AgCa₂S₄Sc (P2/m) (-1.2% uniaxial strain along [100]) was studied in DFT (PBEsol) (remark: doubtful), where its conduction-band effective mass equals 0.54 m0.
InIrO₆Sr₂ (C2/m) (+1.5% biaxial strain in the (001) plane, other dimensions held) was studied in r2SCAN meta-GGA, where its N(E) within ~0.2 eV of EF equals 0.382 states/eV per atom, its spin polarization ratio near the Fermi energy equals -99.97 %, its largest on-site spin moment equals 1.170 μB, its E(ε) − E(0) equals 5.168 meV/atom and its ⟨σ∥⟩ (tension positive) equals 4.500 GPa.
Al₅Rh₂Ti (Cm) (-0.8% uniaxial strain along [001]) was studied in DFT (PBEsol), where its N(E) within ~0.2 eV of EF equals 0.519 states/eV per atom, its E(ε) − E(0) equals 0.452 meV/atom and its uniaxial stress (tension positive) equals -1.276 GPa.
Within r2SCAN meta-GGA, ordered Ga₀.₃₇₅Al₀.₆₂₅P₀.₈₇₅As₀.₁₂₅ (R3m) (+1.5% biaxial strain in the (0001) plane) is found to have a conduction-band effective mass of 0.37 m0.
Within r2SCAN meta-GGA, FeHf₄Ir₃ (I4/mmm) (remark: doubtful) is found to have a C44 of 74.02 GPa, a Poisson's ratio (Voigt–Reuss–Hill average) of 0.365, a vL (polycrystal) of 4.130 km/s, a transverse elastic wave velocity in the polycrystal of 1.903 km/s and a Debye characteristic temperature from elastic data of 247.8 K.
Cu₃Rh₅ (Cmmm) was studied in HSE12s, where its bulk modulus B0 equals 210 GPa.
Within DFT (PBEsol), Al₂LaLuO₆ (P4/mmm) (at 12 GPa) (remark: doubtful) is found to have a hole effective mass (harmonic mean over directions) of 0.842 m0.
Within r2SCAN meta-GGA, BaCa₂CuO₈SiSn (P3) is found to have a volume of 13.5 Å3/atom.
Within DFT (PBEsol), CoMnPt₂ (I4/mmm) (remark: not the ground state) is found to have a lowest q = 0 optical phonon frequency ν_opt (minus sign if imaginary) of 86.95 cm-1.
Within r2SCAN meta-GGA, Ba₂CuPd₃Zn₄ (C222) (-1% uniaxial strain along [100]) is found to have a longest center-to-vertex distance in the Pd coordination polyhedron of 2.574 Å and a mean ε_trans of 0.386 %.
FePd₉Ti₂ (P4/mmm) (+1.5% shear strain between [001] and [100]) was studied in DFT (PBEsol), where its N(E) within ~0.4 eV of EF equals 0.623 states/eV per atom, its spin polarization ratio near the Fermi energy equals -26.69 %, its largest on-site spin moment equals 3.422 μB, its E(ε) − E(0) equals 1.253 meV/atom and its τ equals 1.861 GPa.
Within DSH, ordered Cd₀.₂₅Hg₀.₂₅Zn₀.₅S (I4̄2m) (on the lattice of MgHgZn2S4) is found to have a calculated smallest valence-to-conduction band gap at the same k-point of 2.422 eV.